[DFT-HSE06] AgGa3 [P4/mmm]: calculated band gap Eg = 0.00 eV
[DFT-PBEsol] Al2InN3 [I-4m2], +3% uniaxial strain along [110] (remark: without LO-TO splitting): highest-frequency Γ mode without LO–TO splitting = 698 cm^-1
[DFT-r2SCAN] CuAu-type IrNb, +1.6% biaxial strain in the (110) plane, other dimensions held: lowest optical phonon frequency at Γ (imaginary shown as negative) = 131.9 cm^-1
[DFT-PBEsol] Cl4K2Ni [P4/mmm]: enthalpy of formation = -1.41 eV/atom
[r²SCAN+D3(BJ)] epsilon-NTa [P-62m]: density of states N(E) averaged over approximately EF ± 0.2 eV = 0.084 states/eV per atom
[PET-MAD-S 1.6 (machine-learned potential)] Bi2CsRbSr2 [P4mm]: arithmetic mean of the Voigt and Reuss shear moduli = 8.42 GPa, Young's modulus (Voigt–Reuss–Hill average) = 20.90 GPa, elastic constant C11 = 31.61 GPa, elastic constant C12 = 1.20 GPa, elastic constant C13 = 8.14 GPa, elastic constant C33 = 22.62 GPa
[MACE-MPA-0 (machine-learned potential)] GaNTi6 [R-3]: arithmetic mean of the Voigt and Reuss shear moduli = 42.55 GPa, Young's modulus (Voigt–Reuss–Hill average) = 114.3 GPa, elastic constant C11 = 203.9 GPa, elastic constant C12 = 93.24 GPa, elastic constant C13 = 70.58 GPa, elastic constant C33 = 220.0 GPa
[PET-OMAD-S (machine-learned potential)] Au2Mo3 [I4/mmm]: cell volume per atom = 15.9 Å3/atom
[PET-MAD-S 1.6+D3(BJ) (machine-learned potential)] Cl6Cu2Te [R-3]: enthalpy of formation = -0.67 eV/atom
[SevenNet-0 (machine-learned potential)] AuCuRb2Se2 [C2/m], -1% uniaxial strain along [001]: E_strained − E_unstrained = 0.287 meV/atom, stress along the uniaxial loading direction (positive for tension) = -0.260 GPa
[DFT-PBEsol] GaK2O4Y [P2/m] (remark: without LO-TO splitting): highest-frequency Γ mode without LO–TO splitting = 538 cm^-1
[RPA@r²SCAN] AgAuMgZr [F-43m]: enthalpy of formation = -0.37 eV/atom
[DFT-r2SCAN] AgAlBaMg2 [I4mm]: enthalpy of formation = -0.17 eV/atom
[SCAN] Al5P4Sb [I-4m2]: calculated band gap Eg = 0.96 eV
[r²SCAN+SOC] AlCNb2 [Cm]: density of states N(E) averaged over approximately EF ± 0.4 eV = 0.333 states/eV per atom
[DFT-HSE06] V4Ru6ZnIn [I4/mmm]: calculated band gap Eg = 0.00 eV
[DFT-r2SCAN] OS8W3 [Cmmm], at 4 GPa: density of states N(E) averaged over approximately EF ± 0.4 eV = 0.471 states/eV per atom
[PET-OMat-S (machine-learned potential)] K2RbTlI4 [P2/m]: incompressibility = 11 GPa
[MACE-MPA-0 (machine-learned potential)] MgInGa4O8 [F-43m] (remark: without LO-TO splitting): highest-frequency Γ mode without LO–TO splitting = 605 cm^-1
[DFT (LDA)] hexagonal B2Ti, +2.4% biaxial strain in the (10-10) plane, other dimensions held: density of states N(E) averaged over approximately EF ± 0.2 eV = 0.145 states/eV per atom
[DFT-r2SCAN] AgS2Y [P-421m]: effective mass of electrons = 0.48 m_e
[DFT-PBEsol] SiO2 [C2/m]: maximum zone-centre phonon frequency ω_max of the modelled cell = 959.5 cm^-1
[DFT-r2SCAN] ordered In0.6Ga0.4Sb [R3m] (remark: without LO-TO splitting): highest-frequency Γ mode without LO–TO splitting = 212 cm^-1
[DFT-r2SCAN] GeSn [P-6m2]: cell volume per atom = 28.8 Å3/atom